With HSE06 hybrid DFT, we obtain for a (110)-oriented La2Ti2O7 surface (Cmc2_1) (top layer O, then Ti and O, from the bulk band edges) an ionization potential of 6.85 eV.